{"compound": "La2Cu3InAl4", "space_group": "P-4m2", "method": "r²SCAN", "imaginary part of the interband dielectric function at 0.5 eV": 58, "imaginary part of the interband dielectric function at 0.75 eV": 28, "imaginary part of the interband dielectric function at 1 eV": 22, "imaginary part of the interband dielectric function at 1.25 eV": 21, "imaginary part of the interband dielectric function at 1.5 eV": 18, "imaginary part of the interband dielectric function at 2 eV": 20}
{"compound": "ScPu2Br6", "space_group": "C2/m", "method": "r2SCAN+rVV10", "intralayer electron effective mass [m_e]": 7.1, "DOS effective mass md* of the conduction band [m_e]": 9.4, "effective density of states in the conduction band at 300 K [per cm³]": 7.2e+20, "energy separation to the next conduction band of the same spin [eV]": 0.02, "energy of the opposite-spin conduction band minimum above the CBM [eV]": 0.30, "mh [m_e]": 6.3}
{"compound": "YPd4AuAl2", "space_group": "I4/mmm", "method": "r²SCAN", "compression modulus [GPa]": 145}
{"compound": "CsBa2IO6", "space_group": "R-3", "method": "r²SCAN", "energy above the convex hull [meV per atom]": 77, "cohesive energy [eV per atom]": 4.15, "crystal density [g cm⁻³]": 5.63, "formation energy with SOC [eV per atom]": -1.834}
{"compound": "TmOCl", "space_group": "R-3m", "method": "r2SCAN+rVV10", "volume per atom [Å³/atom]": 18.2}
{"compound": "CrVO3", "space_group": "R-3", "method": "r2SCAN+U", "⟨q_Bader⟩(Cr) [e]": 1.86, "⟨q_Bader⟩(V) [e]": 1.95, "⟨q_Bader⟩(O) [e]": -1.27}
{"compound": "CrN", "space_group": "I4/m", "method": "r²SCAN", "NN Cr–N separation [Å]": 1.87}
{"compound": "Y7Sc", "space_group": "Fm-3m", "method": "r²SCAN", "free-carrier plasma frequency [eV]": 2.31, "rms Fermi velocity ⟨v_F²⟩^(1/2) [×10⁵ m/s]": 2.27, "ρλ [×10⁻¹⁶ Ω m²]": 21.9}
{"compound": "Cs3HClF", "space_group": "P21/m", "method": "r2SCAN+rVV10", "m*h,b [m_e]": 6.7}
{"compound": "C14H8AgN5", "space_group": "C2/c", "method": "r2SCAN+rVV10", "band gap pressure coefficient [meV/GPa]": -114, "calculated derivative of the band gap with respect to ln V [eV]": 1.72, "calculated volume deformation potential of the minimum direct band gap [eV]": 1.50, "bulk modulus under hydrostatic loading [GPa]": 15.1}
{"compound": "Rb2Ag2PaTe4", "space_group": "C2/m", "method": "r2SCAN+rVV10 shifted to the HSE06 gap", "calculated absorption threshold measured from the band-gap energy [eV]": 0.69, "direct-transition absorption onset at α = 10 × 10⁴ cm⁻¹ [eV]": 2.67, "589 nm absorption coefficient due to k-conserving transitions [per μm]": 1.7, "ideal solar cell efficiency for a 0.5 μm thick absorber with direct absorption only [%]": 17.5}
{"compound": "Zr5TiIr6", "space_group": "C2/m", "method": "r²SCAN", "real part of the dielectric function at 633 nm": 9.5, "imaginary permittivity ε″ at 633 nm": 23}
{"compound": "Ca4NS", "space_group": "P2/m", "method": "r2SCAN+rVV10", "⟨V_Bader⟩(Ca) [Å^3]": 20.3, "⟨V_Bader⟩(N) [Å^3]": 22.9, "⟨V_Bader⟩(S) [Å^3]": 34.0}
{"compound": "Ta2Ni3B2", "space_group": "Cmmm", "method": "r²SCAN", "reflectivity at 450 nm [%]": 52, "reflectivity at 550 nm [%]": 54, "reflectivity at 633 nm [%]": 59, "reflectivity at 650 nm [%]": 60}
{"compound": "MgTe", "space_group": "R3m", "method": "r2SCAN+rVV10", "DOS effective mass md* of the conduction band [m_e]": 0.19, "effective density of states in the conduction band at 300 K [per cm³]": 2.2e+18, "energy difference between the first and second conduction bands [eV]": 0.55, "mh [m_e]": 1.4, "valence band DOS mass [m_e]": 2.7, "hole effective density of states (Nv) at 300 K [per cm³]": 1.1e+20}
{"compound": "CaIrSi", "space_group": "P4/nmm", "method": "r²SCAN", "unscreened plasma energy of the conduction electrons [eV]": 3.79, "energy of the lowest plasmon mode [eV]": 16.94, "solar absorptance of an opaque sample [%]": 52, "visible light transmission (VLT) through a 10 nm film [%]": 33, "spectral width of the indefinite-permittivity range [eV]": 0.00, "interband ε2 averaged over 800–2500 nm": 11}